Q: What does DFT-PBEsol give for CsLiOsO4 [I-4]?
A: The B_0 is 16 GPa.

Q: What does N12 give for KCaIrH6 [F-43m]?
A: The B_0 is 39 GPa.

Task: estimate the DFT-r2SCAN result for bcc molybdenum.
Answer: B_0 273 GPa
Experimentally, it has a bulk modulus of 271 GPa.

Q: What does DFT-HSE06 give for CdZn5S4Se2 [P3m1]?
A: The B_0 is 67 GPa.

Q: What does DFT-PBEsol give for LuZnPO [R-3m]?
A: The B_0 is 114 GPa.

Task: estimate the MACE-MPA-0 (machine-learned potential) result for RbCu4P3 [R-3m].
Answer: B_0 59 GPa

Task: estimate the DFT-r2SCAN result for AlVO4 [Cmcm].
Answer: B_0 121 GPa

Task: estimate the PET-OMat-S (machine-learned potential) result for BaRhInSn [R3m].
Answer: B_0 51 GPa

Task: estimate the PET-OMat-S (machine-learned potential) result for Sc2TaTi3Fe6 [I4mm].
Answer: B_0 162 GPa

Task: estimate the DFT-PBEsol result for CaLaRhPt [Amm2].
Answer: B_0 78 GPa

Q: What does DFT-PBEsol give for In4GaAl3P8 [P-4m2]?
A: The B_0 is 76 GPa.

Task: estimate the r²SCAN+D3(BJ) result for Sn4S5Te3 [P3m1].
Answer: B_0 31 GPa

Task: estimate the r²SCAN+D3(BJ) result for Ga2IBr3 [Cm].
Answer: B_0 11 GPa

Task: estimate the DFT-PBEsol result for Cd3HgSSe3 [Amm2].
Answer: B_0 54 GPa

Q: What does DFT (LDA) give for Al2Ga2TeSe2S [Pm]?
A: The B_0 is 29 GPa.

Task: estimate the DFT-PBEsol result for MgCdZn2Te4 [I-4].
Answer: B_0 44 GPa

Task: estimate the PET-OMat-S (machine-learned potential) result for Hf3TiC2Ge2 [P3m1].
Answer: B_0 149 GPa

Q: What does MACE-MPA-0+D3(BJ) (machine-learned potential) give for AlSbSe3 [C2/m]?
A: The B_0 is 25 GPa.

Task: estimate the PET-OMAD-S (machine-learned potential) result for Ag2CdSiS2Te2 [Fmm2].
Answer: B_0 52 GPa

Q: What does DFT-PBEsol give for VInPF6 [P3]?
A: The B_0 is 5 GPa.

Q: What does SevenNet-l3i5 (machine-learned potential) give for CrW3Si8 [C222]?
A: The B_0 is 190 GPa.

Task: estimate the SevenNet-0 (machine-learned potential) result for Ti2ZnGa [P4/mmm].
Answer: B_0 127 GPa

Q: What does PET-OMat-S+D3(BJ) (machine-learned potential) give for La4Pt4I3Br [Cm]?
A: The B_0 is 29 GPa.

Task: estimate the r²SCAN+rVV10 result for Mo2TiS3Se3 [P3m1].
Answer: B_0 45 GPa

Task: estimate the HISS result for Rb5NaO2Te [P4/mmm].
Answer: B_0 20 GPa

Task: estimate the DFT-PBEsol result for Ca2AgCuP2 [P-6m2].
Answer: B_0 74 GPa

Q: What does DFT-PBEsol give for RbK2P [Fm-3m]?
A: The B_0 is 17 GPa.

Q: What does DFT-PBEsol give for Hg5AuCu2 [I4/mmm]?
A: The B_0 is 95 GPa.

Task: estimate the DFT-HSE06 result for V3Rh2Pt [P4/mmm].
Answer: B_0 269 GPa

Q: What does PET-MAD-S 1.6+D3(BJ) (machine-learned potential) give for Rb2AgAuSe2 [P-6m2]?
A: The B_0 is 36 GPa.

Task: estimate the PET-OMat-S (machine-learned potential) result for TiRuV2N4 [P3m1].
Answer: B_0 237 GPa

Q: What does DFT-PBEsol give for Hf2Rh [P-3m1]?
A: The B_0 is 154 GPa.